First-principles data

MACE-MPA-0 (machine-learned potential) gives SrZnGa₂ (#63) a lowest optical phonon at the zone centre (negative if imaginary) of 60.51 cm⁻¹.
PBEsol gives Ta₄Al₂₃ (#194) a lowest optical phonon at the zone centre (negative if imaginary) of 53.04 cm⁻¹.